When a C dangling bond (backed by three C) near the interface of SiO2 on diamond(111) (0.9 Å into the diamond from interface 2) is calculated with HISS (remark: one site in one model; the same calculation in HSE06 failed its lab check on Si and SiC), the transition level above valence band of diamond (+1/0) is 0.13 eV and the transition level above valence band of diamond (0/-1) is 3.74 eV.